Computed values

Ba2 Ni1 Zn1 (R3m) was studied in r2SCAN+rVV10, where its volume equals 34.8 Å³/atom. Within GGA-PBEsol, Ba1 Cu2 Ga5 (Immm) is found to have a volume of 18.3 Å³/atom. CdHgZnS3 (P21) was studied in GGA-PBEsol, where its volume equals 22.9 Å³/atom. Ca3 Ga4 Si2 (C2/m) was studied in r²SCAN, where its volume equals 21.9 Å³/atom. In1 Ti3 (Cmcm) was studied in r²SCAN, where its volume equals 18.0 Å³/atom. Within GGA-PBEsol, Cd1 O8 Sn1 Zn5 (Immm) is found to have a volume of 11.2 Å³/atom. Within HISS+SOC, Ga3 Ir2 La2 (C2/m) is found to have a volume of 20.5 Å³/atom. Within HSE, Hg1 K2 Te2 (C2/m) is found to have a volume of 46.1 Å³/atom. Ir2PtGe4 (C2/m) was studied in GGA-PBEsol, where its volume equals 17.7 Å³/atom. MgHg4SSe4 (Cm) was studied in PET-MAD-S 1.6 (machine-learned potential), where its volume equals 28.3 Å³/atom. Within GGA-PBEsol, S1 Si1 Y2 (I41/amd) is found to have a volume of 22.2 Å³/atom. Within r²SCAN, As2 Ga3 In1 P2 (Cm) is found to have a volume of 22.8 Å³/atom.